Q: What does r2SCAN meta-GGA give for Ga2La4SiGe5 (space group C2, no. 5)?
A: The avg. distance from Si to its 3 NNs is 2.430 Å and the avg. distance from Ge to its 3 NNs is 2.485 Å.